Calculated properties

crystal, space group, system, functional, result
Ga₃Cd₅, #47, -, GGA-PBEsol, longest distance from Ga to its first shell of neighbours 3.336 Å
LaB6, Pm-3m, at 5 GPa, GGA-PBEsol, density of states within about 0.2 eV of the Fermi level 0.122 states/eV per atom